Calculations on Sn2SiGeO8 (I-4m2, No. 119) with GGA-PBEsol yield a static relative permittivity of 14.6. With HSE06+D3(BJ), we obtain for AlGeSe (R-3m, No. 166) (on the lattice of AlGeTe) a calculated minimum direct band gap of 1.079 eV. With MACE-MPA-0 (machine-learned potential), we obtain for Hf2MgCaO6 (Imm2, No. 44) a volume per atom of 12.5 Å^3/atom. Calculations on ScNaTe2 (P63/mmc, No. 194) with r2SCAN meta-GGA yield a formation energy from the elements of -1.40 eV atom⁻¹. With GGA-PBEsol, we obtain for PdYSi2 (R-3m, No. 166) (remark: without LO-TO splitting) a highest phonon wavenumber at q = 0 (without LO–TO splitting) of 312 cm⁻¹. With PET-OMat-S (machine-learned potential), we obtain for Mo2V3 (R-3m, No. 166) an incompressibility of 206 GPa. Calculations on CsKBr2 (Fm-3m) with PET-OMat-S+D3(BJ) (machine-learned potential) yield an incompressibility of 16 GPa. Calculations on ZrV3N4 (I4/mmm) with PET-MAD-S 1.6 (machine-learned potential) yield a volume per atom of 9.6 Å^3/atom. With HSE06 hybrid DFT, we obtain for Mg2AgCa3 (P4/mmm, No. 123) a volume per atom of 29.9 Å^3/atom. Calculations on SnHgAg2S3Se (Cm, No. 8) with BEEF-vdW yield a volume per atom of 27.1 Å^3/atom. Calculations on BiFeLa3 (R3m, No. 160) (-1% biaxial strain in the (0001) plane) with r2SCAN meta-GGA yield a strain along the (0001) plane normal of 0.620 %. Calculations on Ta5Sc (P-62m, No. 189) with r2SCAN meta-GGA yield a formation energy from the elements of 0.30 eV atom⁻¹. Calculations on TlAuI3Br (Cc, No. 9) with r2SCAN+rVV10 yield an electron band mass of 0.43 m0. Calculations on SnGaTi4 (P-6m2, No. 187) (-3% biaxial strain in the (11-20) plane) with r2SCAN meta-GGA yield a volume per atom of 16.4 Å^3/atom. Calculations on B2 GaCo (Pm-3m, No. 221) (+2% biaxial strain in the (111) plane) with HSE06 hybrid DFT yield an average DOS within approximately ±0.2 eV of the Fermi level of 0.287 states/eV per atom, a ⟨v_F⟩ of 3.943 10⁵ m/s, an energy relative to the unstrained structure of 10.80 meV per atom and a mean in-plane stress σ_∥ (positive = tensile) of 7.343 GPa. Calculations on Ti4Sc4Si3Ge (I4mm, No. 107) with DFT-LDA (remark: doubtful: it includes the strain energy of another functional's geometry) yield a formation energy referenced to the P4/nmm phases of ScTiSi and ScTiGe of -0.203 meV per atom.